First-principles data

r²SCAN+rVV10 with HSE06 band edges gives P63/mmc Cd(0001) on Fm-3m Na2O(111) (remark: this method failed a lab check: a barrier's change between two metals on one substrate) an electron barrier height of 1.58 eV and a hole barrier height of 2.01 eV.
r²SCAN+rVV10 with HSE06 band edges gives cubic LaMg<sub>2</sub>(110) on tetragonal CdSnAs<sub>2</sub>(110) (remark: this method failed a lab check: a barrier's change between two metals on one substrate) an electron barrier height of -0.341 eV and a hole barrier height of 0.532 eV.
r²SCAN+rVV10 with HSE06 band edges predicts that cubic LaRh<sub>2</sub>(110) on monoclinic AlNbO<sub>4</sub>(110) (remark: this method failed a lab check: a barrier's change between two metals on one substrate) has an electron barrier height of 1.03 eV and a hole barrier height of 4.09 eV.
r²SCAN with HSE06 band edges predicts that Y3Si5 on InP(001) (remark: this method failed a lab check: a barrier's change between two contacts on one III–V crystal; this method failed a lab check: a barrier's change between two nitrides or other such compounds on Si or Ge) has an electron barrier height of 0.189 eV and a hole barrier height of 1.15 eV.
r²SCAN+rVV10 with HSE06 band edges predicts that hexagonal C(0001) on rhombohedral AgScO<sub>2</sub>(0001) (remark: this method failed a lab check: a barrier's change between two metals on one substrate) has an electron barrier height of 2.93 eV and a hole barrier height of 0.588 eV.
r²SCAN+rVV10 with HSE06 band edges gives Im-3m Ta(110) on Pbcm PbO(100) (remark: this method failed a lab check: a barrier's change between two metals on one substrate) an electron barrier height of 0.642 eV and a hole barrier height of 2.26 eV.
r²SCAN+rVV10 with HSE06 band edges gives fcc Pb(111) on cubic SnF<sub>3</sub>(111) (remark: this method failed a lab check: a barrier's change between two metals on one substrate) an electron barrier height of 1.04 eV and a hole barrier height of 2.93 eV.
r²SCAN+rVV10 with HSE06 band edges gives Ag(111) on CaTiO3(001) (orthorhombic perovskite structure) an electron barrier height of 0.408 eV.